Simulation summary

formula, system, functional, remark, result
clean Cu(111), "ordered monolayer of the thiol C18H38S (R-SH → RS* + ½ H2, R = octadecyl), areal density 5.21 nm⁻², 2-molecule supercell", rev-vdW-DF2, without the metal adatoms that real thiolates bind, number of gauche bonds in the tails 0 per cell; mean number of bonds to the surface 3 per molecule; mean bond length from the molecule's S to the surface's Cu 2.40 Å
clean Mo(110), "ordered monolayer of the alkyne C20H38 (R-C≡CH → RCC* + ½ H2, R = octadecyl), areal density 4.77 nm⁻², 1-molecule supercell", rev-vdW-DF2, -, number of gauche bonds in the tails 0 per cell; mean number of bonds to the surface 6 per molecule; mean bond length from the molecule's C to the surface's Mo 2.22 Å